Calculated properties

gas-phase reaction Al(CH3CH(CH2)CH3)2(iPr-amd) → AlH(CH3CH(CH2)CH3)(iPr-amd) + CH3C(CH2)CH3, iPr-amd: N,N'-diisopropylacetamidinate
functional: PBE0-D3(BJ)
magnitude of the transition state's imaginary frequency: 580 cm-1
C-H distance in the transition state (breaking bond): 1.654 Å
Al-C distance in the transition state (breaking bond): 2.224 Å
Al-H distance in the transition state (forming bond): 1.677 Å